Calculated properties

According to PW6B95-D3(BJ)//ωB97X-D3(BJ), the gas-phase proton-transfer reaction WBr₃I₂ + HI → WBr₂I₃ + HBr (remark: the same calculation in ωB97M-V missed its lab check on transition metals' reaction enthalpies; strong spin-orbit coupling is left out) has a molar reaction enthalpy Δ_rH at T = 298 K of 3.8 kJ/mol. According to r2SCAN-D4//ωB97X-D3(BJ), the homogeneous gas reaction of Pt(CH₃)₂(CO)₂ with N₂O yielding PtO(CH₃)₂(CO)₂ and N₂ by transfer of an oxygen atom (remark: the same calculation in ωB97M-V missed its lab check on transition metals' reaction enthalpies; a species has a lower, rearranged form) has a molar reaction enthalpy Δ_rH at T = 298 K of 65.3 kJ/mol. At the PBE0-D3(BJ)//ωB97X-D3(BJ) level, the gas-phase ligand exchange Ir(hfac)(CO)2 + Zn(C2H5)2 → Ir(C2H5)(CO)2 + Zn(C2H5)(hfac) (hfac: hexafluoroacetylacetonate) (remark: not checked against measurements) shows a molar reaction enthalpy Δ_rH at T = 298 K of 9.0 kJ/mol. According to PBE0-D3(BJ)//ωB97X-D3(BJ), the gas-phase proton-transfer reaction Ti(CH₃O)₃F + CH₃OH → Ti(CH₃O)₄ + HF (remark: the same calculation in ωB97M-V missed its lab check on transition metals' reaction enthalpies) has a molar reaction enthalpy Δ_rH at T = 298 K of 45.8 kJ/mol.